Computed values

* C6N4 (P21/c), (011) surface: r2SCAN+D4 surface energy 0.1 J/m²
* tetragonal niobium tetratelluride (NbTe4) (P4/mcc), (110) slab: r2SCAN+rVV10 surface energy 0.3 J/m²
* Ta6Co16Ge7 (Fm-3m), (111) surface: r²SCAN surface energy 2.3 J/m²
* tetragonal Si2BP(213) surface (I-42d): r²SCAN (remark: may be polar) surface energy 1.9 J/m²
* rhombohedral Mg3Al2Se6(02-21) surface (R3): r²SCAN surface energy 0.5 J/m²
* tetragonal CaFe4B4(210) surface (P4_2/n): r²SCAN surface energy 2.1 J/m²
* hexagonal Ti10Si3As3(0001) surface (P-62m): r²SCAN surface energy 1.7 J/m²
* Ba2Rh3Sn5 (Ibam), (010) surface: r²SCAN surface energy 0.6 J/m²
* monoclinic ScGa7N8(010) surface (Cm): r²SCAN surface energy 2.5 J/m²
* orthorhombic ZrAsTe(011) surface (Immm): r2SCAN+rVV10 surface energy 0.5 J/m²
* orthorhombic Ho4BS3(201) surface (Cmmm): r²SCAN surface energy 0.9 J/m²
* monoclinic AgSbTe(101) surface (C2/m): r2SCAN+rVV10 (remark: perhaps lowered by a distortion) surface energy 0.4 J/m²
* orthorhombic Fe4O5(012) surface (Cmcm): r²SCAN surface energy 1.2 J/m²
* Bi5Ru2O12 (C2/m), (10-1) surface: r²SCAN surface energy 0.4 J/m²
* orthorhombic La3Ni2Ge2(100) surface (Pbcm), without spin polarization: PBEsol surface energy 0.9 J/m²
* CaCu5-type ThNi5(11-21) surface: r²SCAN surface energy 2.1 J/m²
* monoclinic Cd2Ge2As3N(310) surface (C2): r²SCAN surface energy 0.6 J/m²
* orthorhombic CuRuO4(111) surface (Cmmm): r²SCAN surface energy 0.9 J/m²
* orthorhombic Ba2CdS3(101) surface (Pnma): r2SCAN+rVV10 surface energy 0.7 J/m²
* cubic Laves phase HfCo2(311) surface: r²SCAN surface energy 2.5 J/m²
* orthorhombic YPt2Si(211) surface (Pnma): r²SCAN surface energy 1.4 J/m²
* tetragonal Mn3Fe3Ga2(112) surface (P-4m2): r²SCAN surface energy 1.7 J/m²
* monoclinic Y2O2(O2) (C2/m), (201) slab: PBEsol surface energy 1.0 J/m²
* tetragonal TmMn4Si2(211) surface (P4_2/mnm): r²SCAN surface energy 1.6 J/m²
* rhombohedral Sb8Se3(0001) surface (R-3m): r2SCAN+D4 surface energy 0.2 J/m²
* half-Heusler YPdSb(100) surface (F-43m): r²SCAN (remark: may be polar) surface energy 1.1 J/m²
* monoclinic Ag2Al2Te3S(11-1) surface (C2): r2SCAN+rVV10 surface energy 0.5 J/m²
* tetragonal MgCuAs(110) surface (P4/nmm): r²SCAN surface energy 0.7 J/m²
* hexagonal Ti4AgC3(0001) surface (P6_3/mmc): r²SCAN surface energy 1.2 J/m²
* Cr3Mn3Ni16Si7 (R3m), (11-20) surface: r²SCAN surface energy 2.1 J/m²
* hexagonal Ti3RhC2(10-11) surface (P6_3/mmc): LDA surface energy 2.6 J/m²
* orthorhombic P4Se5(201) surface (Pna2_1): r2SCAN+D4 surface energy 0.1 J/m²